Calculated properties

NbTiYO6 (P2_1/c, No. 14)
functional: r²SCAN+U
ΔE_f: -3.47 eV per atom

In3Mg (Pm-3m, No. 221)
functional: r²SCAN+rVV10
ΔE_f: -0.07 eV per atom

Hg3TeS2 (Cc, No. 9)
functional: HSE
remark: without spin-orbit coupling
calculated VBM–CBM gap: 0.09 eV

Zn18Mg17BaSe18S18 (P3m1, No. 156)
functional: r²SCANh
cell volume per atom: 23.2 A^3/atom

Ca7Ba6 (C2/m, No. 12)
functional: GGA-PBEsol
average vacancy-set energy: 0.87 eV

Hf15RuGe16 (Cm)
functional: GGA-PBEsol
bulk modulus B_0: 139 GPa

Ta8FeZn7O28 (P1, No. 1)
functional: r²SCAN
remark: the magnetic order is undecided
net magnetic moment μ: 0.09 μB per atom

Sc5Ge2 (C2/c)
functional: r²SCAN+rVV10
cell volume per atom: 21.6 A^3/atom

Ta4GeB (P4/nbm, No. 125), (001) facet
functional: r²SCAN
remark: on (001), next to Ta
final-state energy for H2O dissociation onto adjacent sites (r2SCAN): -2.54 eV

ZnPdSc (Cmcm, No. 63)
functional: r²SCAN
ρ_calc: 7.04 g/cc
decomposition energy (negative if stable): -42 meV/atom
cohesive energy E_c: 3.94 eV per atom
density of states at the Fermi level: 0.53 per eV per atom

hexagonal zirconium monoxide (P-62m, No. 189)
functional: GGA-PBEsol
bulk modulus B_0: 215 GPa

Sc(TeO3)F (P21/m)
functional: r²SCAN
shear modulus μ: 33 GPa
Young's modulus of elasticity: 87 GPa

NbTaO4 (C2/m, No. 12)
functional: r²SCAN
weighted surface energy γ̄ (Wulff shape): 1.11 J m⁻²
percentage area of the main crystallographic form in the equilibrium habit: 36 %
Wulff shape flatness: 1.3
Wulff shape elongation: 1.3
sphericity (Wulff construction): 0.87
formation energy at a particle size of 5 nm: -2.757 eV per atom

YInO3 (P63cm)
functional: an optimally tuned hybrid (PBE-based)
optimally tuned α_SR: 26.0 %
spread of the Wannier function used for tuning: 1.20 Å²

AcAgOSe (P4/nmm)
functional: HSE
calculated minimum direct band gap: 1.93 eV
calculated fundamental gap including spin–orbit effects: 1.78 eV
ρ_calc: 8.35 g/cc
decomposition energy (negative if stable): -67 meV/atom

AlNiCdO4 (C2/c, No. 15)
functional: r²SCAN
remark: the magnetic order is undecided
largest atom-resolved magnetic moment: 0.87 μB
J_s: 0.00 T
FM stabilisation energy against the most favourable competing order: -1 meV per magnetic atom

HfScNaO4 (Pmc2_1, No. 26)
functional: r²SCAN
net magnetic moment μ: 0.00 μB per atom

VTa11N12 (R32, No. 155)
functional: r²SCAN
shear modulus μ: 255 GPa
Young's modulus of elasticity: 618 GPa

FeRu (Pm-3m), (001) surface
functional: r²SCAN
surface energy per unit area: 3.06 J m⁻²

VKN2 (Pbca, No. 61)
functional: r²SCAN
net magnetic moment μ: 0.00 μB per atom

beta-aluminum titanate (Cmcm, No. 63)
functional: HSE06 with spin-orbit coupling where it matters, at 300 K
electron density-of-states effective mass (HSE06): 2.82 m₀

ZnCa4O5 (R-3m, No. 166), (10-110) facet, against: CdTe
functional: HSE06, as a correction to r²SCAN+rVV10
ionization energy (HSE06): 5.21 eV
HSE06 electron affinity: 0.23 eV

PdTc2Ti3 (P4/mmm, No. 123)
functional: r²SCAN
shear modulus μ: 81 GPa
Young's modulus of elasticity: 215 GPa

Mg2TeO5 (C2/c)
functional: HSE
electron Fermi-surface complexity factor calculated with the HSE06 hybrid functional: 1
smallest principal electron effective mass (HSE06): 0.42 m₀
largest principal electron effective mass (HSE06): 0.52 m₀
min[E_CB2(k) − E_CB1(k)] for k near the CBM (HSE06): 2.08 eV
assured Fermi surface complexity factor for electrons from HSE06: 1
assured m*_DOS,e (HSE06): 0.45 m₀

calcium orthostannate (Ca2SnO4) (Pbam, No. 55)
functional: QSGW
lowest direct quasiparticle bandgap at the QSGW level: 6.56 eV
experimental value: band gap = 5.05 eV

Bi7YGe8Te20 (P3m1, No. 156)
functional: r²SCAN+D4
ΔE_f: -0.24 eV per atom

HfCa16Ge15O48 (P-1, No. 2), (010) facet
functional: r²SCAN
surface energy per unit area: 1.37 J m⁻²

ZnNi4Sc (F-43m, No. 216), (111) facet
functional: RPBE
adsorption energy of CO calculated with the RPBE functional: -1.89 eV
adsorption energy of COOH calculated with the RPBE functional: -1.19 eV
E_ads(CO) − E_ads(COOH) (RPBE): -0.70 eV

Ta3SiC2 (P63/mmc), interstitial I
functional: r²SCAN
remark: with one Si atom pushed out of its site, sensitive to the k-mesh, with the framework broken
binding energy E_b of one inserted I atom: -5.10 eV

WTi (Fd-3m, No. 227)
functional: r²SCAN
shear modulus μ: 53 GPa
Young's modulus of elasticity: 144 GPa

scheelite SrWO4 (I41/a)
functional: the study of doping limits (r²SCAN+rVV10, against HSE06's band edges)
VBM-referenced Fermi energy at the hole-doping limit: 0.98 eV

Mo4W3 (I4/mmm, No. 139)
functional: r²SCAN
shear modulus μ: 141 GPa
Young's modulus of elasticity: 365 GPa